CsSr<sub>6</sub>N<sub>12</sub> [I4/mmm] | r²SCAN+rVV10 | largest atomic moment: 0.26 μB | magnetisation: 0.00 T | size of the spin polarisation at Fermi level: 0.00 %